Calculated properties

Formula & Space group & System & Method & Result \\
\hline
Rb4ClBr3 & Pm-3m & +2.4% uniaxial strain along [110] & PBEsol+D3(BJ) & volume 37.2 Å³/atom \\
In$_2$Al$_5$Sb$_7$ & I$\bar{4}$m2, no. 119 & - & r²SCAN & lowest optical phonon at the zone centre (negative if imaginary) 35.11 cm⁻¹; mean lattice thermal conductivity at 300 K 16.33 W/(m K); lattice thermal conductivity across the c axis at 300 K 19.97 W/(m K); mean lattice thermal conductivity at 300 K with a single isotope of each element 16.55 W/(m K) \\
TaFe$_4$Pd & F$\bar{4}$3m, no. 216 & - & rev-vdW-DF2 & energy of formation -0.18 eV/atom \\
ScPtCuZn & I$\bar{4}$m2, no. 119 & on the lattice of ScPtPdZn & r²SCAN & density of states within about 0.2 eV of the Fermi level 0.568 states/eV per atom; mean Fermi velocity 4.755 10⁵ m/s \\